Simulation summary

| Formula | Space group | Case | Functional | Remark | Result |
|---|---|---|---|---|---|
| 4H-SiC | #186 | nearest-neighbor Ga_Si–C_i pair, 4H polytype, charge -1, on the Si site with 4 C at 1.88 to 1.89 Å and the C site with 4 Si at 1.88 to 1.90 Å, atom: C with 1 C at 1.35 Å, 2 Si at 1.78 to 1.87 Å and 1 Ga at 2.14 Å, part of the defect | r2SCAN ΔSCF | such values missed their lab check | C 1s binding energy minus its site-averaged value in the defect-free lattice -0.58 eV; initial-state contribution to the C 1s core-level shift relative to the average over C sites in the perfect crystal -0.40 eV; final-state term of the C 1s CLS (referenced to the mean of all C sites in the defect-free bulk) -0.18 eV |
| (2×1)-reconstructed Si(100) surface with one Si–OH and one Si–H per dimer, all Si–OH on the same side of the row | - | C atom (in CH2; bonded to 2 H, and to 2 Si of the surface) of reacted CH2 (inserted into a surface Si-Si bond), adsorbed at a surface density of 0.85 × 10¹⁴ per cm² | HSE06 ΔSCF on r2SCAN+rVV10 geometries | not checked against measurements; the surface is metastable, as it has a lower form; other products may be lower | carbon 1s core-electron binding energy shift (ΔCEBE) from C bonded to 4 H in gaseous CH4 -2.71 eV |
| α-cristobalite SiO2(101) with 4.9 NH2 per nm² | - | C atom (in C4H10AlO; bonded to 3 H and Al) of the adsorbed product of the step N-H* + AlMe2(OiPr) → N-AlMe(OiPr)* + CH4, coverage 0.61 per nm² | PBEsol ΔSCF on r2SCAN+rVV10 geometries | not checked against measurements; one of several forms of this termination; the surface is metastable, as it has a lower form; the product may have lower forms | C 1s BE shift from the gas-phase DMAI value for C with bonds to 3 H and Al -1.74 eV |
| amorphous HfO2 with a surface fluorine density of 6.7 nm⁻² | - | C atom (bonded to 3 H and C) of intact adsorbed acetic acid, adsorbed at a surface density of 0.84 × 10¹⁴ per cm² | PBEsol ΔSCF on r2SCAN+rVV10 geometries | not checked against measurements; one small patch, and a learned potential made the glass; the surface is metastable, as it has a lower form; at best metastable, as a reacted form is lower; a bond of the surface opens | BE(C 1s) − BE(C 1s, C bonded to 3 H and C in AcOH gas) -0.05 eV |
| bare β-Si3N4(0001) | - | C atom (bonded to 4 F) of intact adsorbed CF4, coverage 0.67 per nm² | HSE06 ΔSCF on r2SCAN+rVV10 geometries | not checked against measurements; the surface is metastable, as it has a lower form; at best metastable, as a reacted form is lower; less sure, as electrons probably drifted into a level that the hole pulls down | carbon 1s core-electron binding energy shift (ΔCEBE) from C bonded to 4 F in gaseous CF4 -0.20 eV |
| SiO2 on the {0001} faces of 4H-SiC | - | C atom (bonded to 3 Si at 1.84 to 1.90 Å and 1 Sb at 2.14 Å; bonded to the added Sb; 1.4 Å into the 4H-SiC from the interface at the Si face (0001) of 4H-SiC) at a Si dangling bond (backed by three C) with Sb in place of the Si (charge 0; 0.3 Å into the 4H-SiC from the interface at the Si face (0001) of 4H-SiC) in a stack | PBEsol ΔSCF on HSE06 geometries | atoms' shifts narrowly missed their lab check; one small model of the interface | ΔE_B(C 1s) relative to the mean E_B inside the 4H-SiC without the defect -0.04 eV; initial-state (IS) core-level shift ΔE_IS of C 1s, with the mean binding energy inside defect-free 4H-SiC taken as zero 0.07 eV; C 1s CLS, final-state part (ref. mean line inside defect-free 4H-SiC) -0.11 eV |
| hydroxylated (001) face of anatase-phase TiO2 bearing 4.7 terminal OH groups per square nanometer | - | C atom (in C4H13N2Si; bonded to 3 H and N; 4.1 Å above the adsorbate-free surface's top heavy atom; one of 3 alike) of the adsorbed product of the step O-H* + SiH(NMe2)3 → O-SiH(NMe2)2* + HNMe2, adsorbed at a surface density of 0.78 × 10¹⁴ per cm² | PBEsol ΔSCF on r2SCAN+rVV10 geometries | not checked against measurements; the real surface's full reconstruction is left out; the product may have lower forms | ΔBE(C 1s) vs. C bonded to 3 H and N in SiH(NMe2)3(g) 0.28 eV |
| bare TiN(100) | - | C atom (bonded to 2 H and 2 C) of intact adsorbed Si(nPr)(OMe)3, coverage 0.56 per nm² | r2SCAN ΔSCF on r2SCAN+rVV10 geometries | not checked against measurements; the hole is probably overscreened in this small cell | core-level C 1s binding-energy shift (relative to C bonded to 2 H and 2 C in gaseous Si(nPr)(OMe)3, after adding the adsorbate-free surface's work function) -1.72 eV; final-state (screening) part of the C 1s shift (relative to C bonded to 2 H and 2 C in gaseous Si(nPr)(OMe)3, after adding the adsorbate-free surface's work function) -2.02 eV |